At the r2SCAN level, FeCoIrGa (F-43m) shows an average volume per atom of 12.8 A^3/atom.